Calculated properties

## amorphous WO3 with 4.1 OH per nm² (a model of tungsten's native oxide), carrying the product of O-H* + Ru(C6H6)(chd) → O-Ru(C6H6)(chd·H)*, reaction Ru(C6H6)(chd·H)* + H2 → RuH(C6H6)* + chd·H2, A = 1.46 nm² per cell
r²SCAN+rVV10 results
remark: one patch of a glass that a learned potential made
newly formed Ru-H bond length in the product: 1.59 Å